r2SCAN gives Sb_Ge at a Ge dangling-bond site backed by three Ge atoms near the Ge(001)/GeO2 interface (distance from interface 2 into the Ge: 1.4 Å) (remark: one site in one model; not checked against measurements) a passivation reaction energy (negative if exothermic) exchanging atoms with rhombohedral Sb and Ge (Fermi level at mid-gap of Ge) of -0.57 eV.